When W-site Nb (next to 6 Mo and 2 W) in Mo7 W5 [C2/m, no. 12] (site fraction 1/15) is calculated with r2SCAN, the lattice constant a is 13.39 Å, the lattice constant b is 3.159 Å, the lattice constant c is 8.954 Å, the mean distance from the doped site to its 8 nearest neighbours is 2.754 Å and the change in volume per atom is 0.285 %. When As substituting for Te (site 2 of 7) in Cd2Hg2Zn3Te7 [Cm] (1 in 21) is calculated with r2SCAN+D3(BJ) (remark: doubtful: it includes the strain energy of another functional's geometry), the substitution energy is 1.18 eV.